Calculated properties

We ran HSE03 on the (100) surface plane of Pt2MnTa (space group I4/mmm, #139) (3.9 Å film) (remark: doubtful: it includes the strain energy of another functional's geometry) and found that its surface formation energy is 1.94 J m-2.